First-principles data

Within PBE0-D3(BJ)//ωB97X-D3(BJ), the gas-phase dissociation GeMeF2 → GeF2 + CH3 (remark: not checked against measurements) is found to have a bond dissociation energy D_0 of 1.08 eV. the gas-phase dissociation SiF2(OiPr) → SiF2 + OiPr was studied in PBE0-D3(BJ)//ωB97X-D3(BJ) (remark: not checked against measurements), where its bond dissociation energy D_0 equals 2.93 eV. the removal of one hydrogen atom from an isolated CH2FCl molecule to leave CHFCl was studied in PBE0-D3(BJ)//ωB97X-D3(BJ) (remark: not checked against measurements), where its bond dissociation energy D_0 equals 4.01 eV. the gas-phase dissociation HfF3(NMe2) → HfF2(NMe2) + F was studied in r2SCAN-D4//ωB97X-D3(BJ) (remark: not checked against measurements), where its bond dissociation energy D_0 equals 6.82 eV. Within CCSD(T)//ωB97X-D3(BJ), the gas-phase dissociation BMe(NEt2) → BMe + NEt2 (remark: not checked against measurements) is found to have a bond dissociation energy D_0 of 4.03 eV. the gas-phase dissociation AlH3(SMe2) → AlH2(SMe2) + H was studied in ωB97M-V//ωB97X-D3(BJ) (remark: not checked against measurements), where its bond dissociation energy D_0 equals 3.74 eV. Within B2GP-PLYP-D3(BJ)//ωB97X-D3(BJ), gas-phase GeH2(SiH3) fragmentation yielding GeH2 and SiH3 (remark: not checked against measurements) is found to have a bond dissociation energy D_0 of 2.12 eV. the gas-phase dissociation Ni(MeCp) → Ni + MeCp was studied in PBE0-D3(BJ)//ωB97X-D3(BJ) (remark: not checked against measurements), where its bond dissociation energy D_0 equals 2.55 eV. the removal of one iodine atom from an isolated TaI4 molecule to leave TaI3 was studied in r2SCAN-D4//ωB97X-D3(BJ) (remark: not checked against measurements; includes a large, rough spin-orbit shift; a ground state's spin is unsure), where its bond dissociation energy D_0 equals 3.16 eV. Within ωB97M-V//ωB97X-D3(BJ), the gas-phase dissociation SiF(OEt) → Si(OEt) + F (remark: not checked against measurements) is found to have a bond dissociation energy D_0 of 6.58 eV. the gas-phase dissociation Ge(CH2SiMe3)Cl3 → Ge(CH2SiMe3)Cl2 + Cl was studied in B2GP-PLYP-D3(BJ)//ωB97X-D3(BJ) (remark: not checked against measurements), where its bond dissociation energy D_0 equals 3.97 eV. gas-phase Ir(CO)(NO) fragmentation yielding Ir(CO) and NO was studied in ωB97M-V//ωB97X-D3(BJ) (remark: not checked against measurements; unsure, as CCSD(T) disagrees), where its bond dissociation energy D_0 equals 2.04 eV. Within B2GP-PLYP-D3(BJ)//ωB97X-D3(BJ), the gas-phase dissociation RhH(chd) → Rh(chd) + H (chd: 1,3-cyclohexadiene) (remark: not checked against measurements) is found to have a bond dissociation energy D_0 of 3.09 eV. Within CCSD(T)//ωB97X-D3(BJ), the gas-phase dissociation tBuNH2 → NHtBu + H (parent molecule: tert-butylamine) (remark: not checked against measurements) is found to have a bond dissociation energy D_0 of 4.27 eV. Within B2GP-PLYP-D3(BJ)//ωB97X-D3(BJ), the gas-phase dissociation PH2Et → PH2 + C2H5 (remark: not checked against measurements) is found to have a bond dissociation energy D_0 of 2.85 eV. the removal of one fluorine atom from an isolated SiFClBrI molecule to leave SiClBrI was studied in r2SCAN-D4//ωB97X-D3(BJ) (remark: not checked against measurements), where its bond dissociation energy D_0 equals 6.21 eV. Within PBE0-D3(BJ)//ωB97X-D3(BJ), the reaction C2Cl4(g) → 2 CCl2(g) (parent molecule: tetrachloroethylene) (remark: not checked against measurements) is found to have a bond dissociation energy D_0 of 5.11 eV. gas-phase Al(OAc)2 fragmentation yielding Al(OAc) and OAc was studied in CCSD(T)//ωB97X-D3(BJ) (remark: not checked against measurements), where its bond dissociation energy D_0 equals 3.92 eV. the gas-phase dissociation CoCl2(OH) → CoCl(OH) + Cl was studied in CCSD(T)//ωB97X-D3(BJ) (remark: not checked against measurements), where its bond dissociation energy D_0 equals 2.05 eV. the removal of one hydrogen atom from an isolated HfHCl molecule to leave HfCl was studied in r2SCAN-D4//ωB97X-D3(BJ) (remark: not checked against measurements), where its bond dissociation energy D_0 equals 3.01 eV. the gas-phase dissociation Mo(CO)4(CNMe) → Mo(CO)4 + CNMe (CNMe: methyl isocyanide) was studied in B2GP-PLYP-D3(BJ)//ωB97X-D3(BJ) (remark: not checked against measurements), where its bond dissociation energy D_0 equals 1.93 eV. the gas-phase dissociation GeMe2(vinyl) → GeMe2 + C2H3 was studied in ωB97M-V//ωB97X-D3(BJ) (remark: not checked against measurements; a structure keeps a stray imaginary mode), where its bond dissociation energy D_0 equals 2.40 eV. Within B2GP-PLYP-D3(BJ)//ωB97X-D3(BJ), the gas-phase dissociation Sn(acac)2 → Sn(acac) + acac (acac: acetylacetonato) (remark: not checked against measurements) is found to have a bond dissociation energy D_0 of 3.74 eV. the gas-phase dissociation GeMe(OH)3 → Ge(OH)3 + CH3 was studied in CCSD(T)//ωB97X-D3(BJ) (remark: not checked against measurements), where its bond dissociation energy D_0 equals 3.56 eV. the gas-phase dissociation nacnac → CH3NC(CH3)CHC(CH3)NCH2 + H (parent molecule: the neutral radical of the N,N'-dimethyl-2,4-pentanediiminato ligand) was studied in r2SCAN-D4//ωB97X-D3(BJ) (remark: not checked against measurements), where its bond dissociation energy D_0 equals 2.30 eV. Within B2GP-PLYP-D3(BJ)//ωB97X-D3(BJ), the gas-phase dissociation HfCp(NMe2)3 → HfCp(NMe2)2 + NMe2 (remark: not checked against measurements) is found to have a bond dissociation energy D_0 of 4.00 eV. Within CCSD(T)//ωB97X-D3(BJ), the gas-phase dissociation SiMe2(NCO) → SiMe(NCO) + CH3 (remark: not checked against measurements) is found to have a bond dissociation energy D_0 of 2.37 eV. Within B2GP-PLYP-D3(BJ)//ωB97X-D3(BJ), the gas-phase dissociation Hf(NMe2)(OH)3 → Hf(OH)3 + NMe2 (remark: not checked against measurements) is found to have a bond dissociation energy D_0 of 4.03 eV. the gas-phase dissociation OsI → Os + I was studied in B2GP-PLYP-D3(BJ)//ωB97X-D3(BJ) (remark: not checked against measurements), where its bond dissociation energy D_0 equals 2.41 eV. Within ωB97M-V//ωB97X-D3(BJ), the gas-phase dissociation AlMe2(SiMe3) → AlMe2 + SiMe3 (remark: not checked against measurements) is found to have a bond dissociation energy D_0 of 3.03 eV. Within PBE0-D3(BJ)//ωB97X-D3(BJ), the gas-phase dissociation TiCpCl2 → TiCpCl + Cl (remark: not checked against measurements) is found to have a bond dissociation energy D_0 of 4.41 eV. the gas-phase dissociation AlPhCl → AlCl + Ph was studied in r2SCAN-D4//ωB97X-D3(BJ) (remark: not checked against measurements), where its bond dissociation energy D_0 equals 2.00 eV.